Calculated properties

Rh(111) clean surface, reaction WCl4* → WCl3* + Cl* (further dissociation; following WCl5 → WCl4* + Cl*; the grafted W is bonded to four Rh of the surface), cell cross-section 0.99 nm² parallel to the surface; rev-vdW-DF2//r²SCAN+rVV10 (remark: not checked against measurements; its electronic state is in doubt; other bonds change too; r2SCAN+rVV10's magnetism here may be an artefact); ΔE‡_rev 0.25 eV
OH-terminated SiO2(101) (α-cristobalite, single silanols, 4.9 OH nm⁻²), etch step (*NH)Si(CH3)3 + HF(g) → *NH2 + SiF(CH3)3(g) (HF breaking the last Si-N back bond), computational cell spanning 1.63 nm² in the surface plane; RPBE//r²SCAN+rVV10 (remark: r2SCAN+rVV10 missed its lab check on barriers; a higher saddle may lie on the way; the saddle covers only a later part of the step; the saddle covers only part of the step); reverse barrier from the adsorbed products 1.19 eV
otherwise clean Ge(001)-2×1 with in-plane strain ε∥ = −1.5%, reaction BH2* → BH* + H* (decomposition of an adsorbed fragment; the group's H moves to a surface Ge atom that is three or more bonds from its site, and its B atom bonds to a surface Ge atom that is two bonds from its site) at the two atoms of one dimer (Ge-BH2 and Ge-H), cell cross-section 2.48 nm² parallel to the surface; RPBE//r²SCAN+rVV10 (remark: r2SCAN+rVV10 missed its lab check on barriers; a state with two lone dangling bonds may have a lower, spin-polarized form; the surface rearranged as it relaxed); ΔE‡_rev 1.07 eV
Si(111), with one OH on each top Si atom, etch step (*Si)3Si(OH) + HCl(g) → (*Si)2SiCl(OH) + *SiH (HCl breaking the Si-Si back bond), 1.15 nm² cell; RPBE//r²SCAN+rVV10 (remark: r2SCAN+rVV10 missed its lab check on barriers; a higher saddle may lie on the way; a lower path may exist; the saddle covers only a later part of the step; the saddle covers only part of the step); backward activation energy Ea,b 0.95 eV
Si DB backed by three C atoms near the 4H-SiC(1-100)/SiO2 interface, 0.2 Å into the 4H-SiC from interface 1, total charge 0, reaction: Si• + H2O → Si-OH + H; RPBE (remark: one path at one site in one model; the products have a lower arrangement; not checked against measurements); energy of the transition state relative to the final state 0.38 eV; reaction energy 0.87 eV
oxygen vacancy near the a-HfO2/a-SiO2 interface (model 2), 0.3 Å into the amorphous HfO2 from interface 1, total charge 0, reaction: the O vacancy + H2 → 2 H on its cations; r2SCAN meta-GGA (remark: one path at one site in one model; the H2 is bound to the site; may include a change elsewhere in the stack; a doubtful saddle; no saddle lies above both ends; not checked against measurements); energy of the transition state relative to the final state 1.30 eV
H-covered InN(0001), reaction In(CH3)3(g) + H* → In(CH3)2* + CH4(g) (exchange with a surface group; the molecule's C atom bonds to the surface group's H atom, and the rest of the molecule stays on the surface) at a surface In atom, H on three top atoms in four, 1.30 nm² cell; HSE06-D3(BJ)//r²SCAN+rVV10 (remark: not checked against measurements; a carrier lies partly on the slab's underside; its electronic state is in doubt; other bonds change too; the product isn't quite the equation's); reverse barrier from the adsorbed products 1.90 eV
amorphous HfO2 surface with an OH density of 6.7 nm⁻², reaction O-H* + Ta(NtBu)(NEt2)3 → O-Ta(NtBu)(NEt2)2* + HNEt2 (first ligand exchange), cell cross-section 1.19 nm² parallel to the surface; RPBE//r²SCAN+rVV10 (remark: r2SCAN+rVV10 missed its lab check on barriers; a barrierless path may exist; crowded by its periodic images; one patch of a glass that a learned potential made; other bonds change too); reverse barrier from the adsorbed products 0.89 eV